Calculated properties

[r²SCAN+D4] monoclinic (H3O)Cl5 (space group No. 8): density ρ = 1.95 g/cm3, signed distance to the hull of all other phases (positive above) = 43 meV atom⁻¹
[r²SCAN] tetragonal LiCeBi2 (space group No. 129): absolute value of the spin polarization at E_F = 54 %
[r²SCAN] KIr2Ge2 (space group P4/mmm): ΔH_f = -0.37 eV per atom
[r²SCAN] Na6Si2O7 (space group P-1): density ρ = 2.75 g/cm3, signed distance to the hull of all other phases (positive above) = 8 meV atom⁻¹, E_coh = 4.76 eV per atom
[r²SCAN] tetragonal Mn6OsIr6 (space group No. 107): atomic volume = 13.6 Å³/atom
[r²SCAN] trigonal Ga5Al(BO3)6 (space group No. 147): calculated VBM–CBM gap = 5.19 eV
[r²SCAN] Ba3SrO4 (space group I4/mmm): atomic volume = 20.3 Å³/atom
[r²SCAN] monoclinic KNiF5 (space group No. 15): atomic volume = 13.5 Å³/atom